RaSr3 (Fm-3m); r2SCAN; net magnetic moment 0.00 μB per atom
ScCuSn (P63mc); PBE; net magnetic moment 0.00 μB per atom
HfAuAl (P-6m2); r2SCAN; net magnetic moment 0.00 μB per atom
NaLi2BN2 (I4/mmm); HSE06; net magnetic moment 0.00 μB per atom
YbSn (P4/mmm); r2SCAN; net magnetic moment 0.00 μB per atom
thallium indium diselenide (TlInSe2) (P63/mmc); r²SCAN+rVV10; net magnetic moment 0.00 μB per atom
lithium orthoborate (Li3BO3) (P63/m); r²SCAN+rVV10; net magnetic moment 0.00 μB per atom
PdCu4Al2 (I4/mmm); PBEsol; net magnetic moment 0.00 μB per atom
MgGa2 (I41/amd); r2SCAN; net magnetic moment 0.00 μB per atom
La2GaAl2Sn (Imm2); r2SCAN; net magnetic moment 0.00 μB per atom
thallium tellurite (Tl2TeO3) (Cm); r2SCAN; net magnetic moment 0.00 μB per atom
Zn5Sb2Br4 (C2); r²SCAN+rVV10; net magnetic moment 0.00 μB per atom
Ta3B2S2 (P-6m2); r2SCAN; net magnetic moment 0.00 μB per atom
wurtzite-derived Mg2PN3; r²SCAN+rVV10; net magnetic moment 0.00 μB per atom
Pd2GaSb (Pmn21); r2SCAN; net magnetic moment 0.00 μB per atom
ThP2S6 (P42/m); HSE06+D3; net magnetic moment 0.00 μB per atom
RaGaGe3H (R3m); r2SCAN; net magnetic moment 0.00 μB per atom
RuIrSi2 (P21); r2SCAN (remark: the magnetic order is undecided); net magnetic moment 0.00 μB per atom
Li3SrNi3N3 (Pmm2); r²SCAN+rVV10; net magnetic moment 0.00 μB per atom
LiMg2Ru (Fm-3m); r2SCAN; net magnetic moment 0.00 μB per atom
CaLaCo4B4 (P4/mmm); r2SCAN; net magnetic moment 0.00 μB per atom
LaNiH6 (R-3m); r2SCAN; net magnetic moment 0.00 μB per atom
LiBH3 (Pa-3); r2SCAN; net magnetic moment 0.00 μB per atom
Ti4In2BC (P-3m1); r2SCAN; net magnetic moment 0.00 μB per atom